First-principles data

We ran r²SCAN on Pd3Pt3Zn (P63/m) and found that its mean Bader basin volume (Pd) is 14.9 Å³, its mean Bader basin volume (Pt) is 16.3 Å³ and its mean Bader basin volume (Zn) is 10.9 Å³.
When K3LaCe2Se6 (C2/m, no. 12) is calculated with r²SCAN+rVV10, the mean Bader basin volume (K) is 21.8 Å³, the mean Bader basin volume (La) is 22.3 Å³, the mean Bader basin volume (Ce) is 21.6 Å³ and the mean Bader basin volume (Se) is 40.9 Å³.
When Ca2Ir3PdAs4 (P-4m2) is calculated with r²SCAN, the mean Bader basin volume (Ca) is 13.4 Å³, the mean Bader basin volume (Ir) is 22.2 Å³, the mean Bader basin volume (Pd) is 18.9 Å³ and the mean Bader basin volume (As) is 17.8 Å³.
We ran r²SCAN on V4GeC2 (Cmcm, no. 63) and found that its mean Bader basin volume (V) is 9.3 Å³, its mean Bader basin volume (Ge) is 18.6 Å³ and its mean Bader basin volume (C) is 11.1 Å³.
When Mo9Ni7P6 (P-1, no. 2) is calculated with r²SCAN, the mean Bader basin volume (Mo) is 13.4 Å³, the mean Bader basin volume (Ni) is 10.7 Å³ and the mean Bader basin volume (P) is 13.4 Å³.
When NbNiSb (Pnma, no. 62) is calculated with r²SCAN, the mean Bader basin volume (Nb) is 15.7 Å³, the mean Bader basin volume (Ni) is 13.4 Å³ and the mean Bader basin volume (Sb) is 20.5 Å³.
When BaSrMgSn (F-43m, no. 216) is calculated with r²SCAN, the mean Bader basin volume (Ba) is 31.4 Å³, the mean Bader basin volume (Sr) is 23.6 Å³, the mean Bader basin volume (Mg) is 35.2 Å³ and the mean Bader basin volume (Sn) is 55.1 Å³.
We ran r²SCAN+U on K2Np3O8(TeO3)2 (P-1, no. 2) and found that its mean Bader basin volume (K) is 20.0 Å³, its mean Bader basin volume (Np) is 14.3 Å³, its mean Bader basin volume (Te) is 21.2 Å³ and its mean Bader basin volume (O) is 16.1 Å³.